[DFT-PBEsol] ordered GaP0.5As0.5 in R-3m: bulk modulus = 71 GPa